Q: What does DFT-r2SCAN give for Sb migration by the vacancy mechanism in W in Im-3m (on W's site, paired with a vacancy of W)?
A: The antimony Bader net charge in the minimum-energy state is -0.32 e, the m_Sb, lowest-energy state is 0 μ_B, the relaxation volume in the lowest-energy state is -2.1 Å³ and the shortest Sb-W distance in the lowest-energy state is 2.73 Å.

Task: estimate the DFT-r2SCAN result for an added Sb atom in TiTaN2 in I4_1/amd (an ordered alloy, having taken the site of one N, which it pushed off).
Answer: Bader charge on Sb -0.92 e, local magnetic moment on Sb 0 μ_B, defect relaxation volume 34.8 Å³, d_min(Sb-Ti) 2.45 Å, d_min(Sb-Ta) 2.53 Å and d_min(Sb-N) 2.74 Å

Q: What does r²SCAN on r²SCAN+rVV10 geometries give for a Sb atom (in BrHOSb; bonded to O and Br, and to O of the surface) of the adsorbed product of the step O-SbBr2* + H2O → O-SbBr(OH)* + HBr (earlier: SbBr3 binds at O-H and loses Br as HBr) on low-cristobalite SiO2 (101) facet terminated by single silanols at 4.9/nm² (coverage 0.61 per nm²) (remark: the product may have lower forms; less sure, as electrons probably drifted into a level that the hole pulls down)?
A: The atoms-in-molecules (AIM) charge on Sb with the core vacancy present and its charge counted is 2.13 e and the increase in the adsorbate's Bader electron population with the core hole (an overestimate of the charge transfer) is 0.24.

Q: What does r²SCAN on r²SCAN+rVV10 geometries give for a Sb atom (bonded to 3 N, and to 2 Cu of the surface) of intact adsorbed Sb(NMe2)3 on uncovered (111) face of copper (coverage 1.14 per nm²)?
A: The Bader effective charge of antimony in the ground state is 1.12 e, the atoms-in-molecules (AIM) charge on Sb with the core vacancy present and its charge counted is 1.04 e and the increase in the adsorbate's Bader electron population with the core hole (an overestimate of the charge transfer) is 0.97.

Q: What does DFT-r2SCAN give for the H(i) defect in GaSb (charge +1)?
A: The Bader charge of one Sb atom 1.8 Å from the defect center is 0.07 e, the Bader charge of one Ga atom 1.8 Å from the defect center is 0.38 e, the 3-atom average of the Sb net atomic charge (Bader) at 3.4 Å from the defect center is -0.31 e, the 3-atom average of the Ga net atomic charge (Bader) at 3.5 Å from the defect center is 0.30 e, the 3-atom average of the Sb net atomic charge (Bader) at 4.5 Å from the defect center is -0.30 e and the 3-atom average of the Ga net atomic charge (Bader) at 4.5 Å from the defect center is 0.32 e.

Q: What does DFT-r2SCAN give for Sb on Ta's site in amorphous Cu50Ta50 (mean over sites) (remark: a learned potential made the glass)?
A: The Bader charge on the Sb atom is -0.61 e, the atomic volume of Sb from Bader analysis is 21.4 Å³, the magnetic moment of Sb is 0 μ_B and the nearest-neighbor distance of Sb is 2.59 Å.